{"formula": "Ba2TiNbO6", "sg": "P4/mmm", "xc": "AM05", "D(E) averaged from about 0.4 eV below to about 0.4 eV above EF [states/eV per atom]": 0.205}
{"formula": "Sc2FePt", "sg": "Fm-3m", "case": "neutral iron vacancy, 32-atom cell", "xc": "HSE06 hybrid DFT", "D(E) averaged from about 0.4 eV below to about 0.4 eV above EF [states/eV per atom]": 0.587, "spin polarization near the Fermi level [%]": -36.53, "max. atomic spin moment ms [μ_B]": 1.928}
{"formula": "NbWTi2O8", "sg": "Cmm2", "case": "neutral titanium vacancy (site 1 of 2), 24-atom cell", "xc": "DFT (PBEsol)", "D(E) averaged from about 0.4 eV below to about 0.4 eV above EF [states/eV per atom]": 0.285}
{"formula": "LaPdGa", "sg": "P-62m", "xc": "r2SCAN meta-GGA", "D(E) averaged from about 0.4 eV below to about 0.4 eV above EF [states/eV per atom]": 0.586}
{"formula": "Y3Au5", "sg": "P-62m", "xc": "optB88-vdW", "D(E) averaged from about 0.4 eV below to about 0.4 eV above EF [states/eV per atom]": 0.608}
{"formula": "YFe6Ga6", "sg": "Immm", "case": "neutral yttrium antisite on the iron site (site 1 of 2), 26-atom cell", "xc": "HSEsol", "D(E) averaged from about 0.4 eV below to about 0.4 eV above EF [states/eV per atom]": 0.382, "spin polarization near the Fermi level [%]": -24.21, "cell spin magnetic moment [μ_B]": 26.41, "max. atomic spin moment ms [μ_B]": 2.960}
{"formula": "alpha-NbPt3", "case": "palladium replacing platinum (site 2 of 2), 1 in 24", "xc": "r2SCAN+SOC", "D(E) averaged from about 0.4 eV below to about 0.4 eV above EF [states/eV per atom]": 0.558}
{"formula": "Ti3GaN2", "sg": "P63/mmc", "case": "neutral B interstitial, 48-atom cell", "xc": "HSEsol", "D(E) averaged from about 0.4 eV below to about 0.4 eV above EF [states/eV per atom]": 0.332}
{"formula": "BaRh3Zn2", "sg": "P6/mmm", "xc": "DFT (PBEsol)", "D(E) averaged from about 0.4 eV below to about 0.4 eV above EF [states/eV per atom]": 1.092, "G_VRH [GPa]": 51.00, "VRH-averaged elastic modulus E [GPa]": 134.6, "C11 [GPa]": 177.9, "C12 [GPa]": 93.70, "C13 [GPa]": 89.79}
{"formula": "Ag5In3", "sg": "P3m1", "case": "neutral silver vacancy (site 4 of 5), 32-atom cell", "xc": "WC", "D(E) averaged from about 0.4 eV below to about 0.4 eV above EF [states/eV per atom]": 0.326}
{"formula": "La3AlO", "sg": "Pm-3m", "case": "neutral hydrogen at an interstitial site, 40-atom cell", "xc": "OFR2", "D(E) averaged from about 0.4 eV below to about 0.4 eV above EF [states/eV per atom]": 0.689}
{"formula": "Mg9La17Y", "sg": "I4mm", "xc": "DFT (PBEsol)", "D(E) averaged from about 0.4 eV below to about 0.4 eV above EF [states/eV per atom]": 1.193}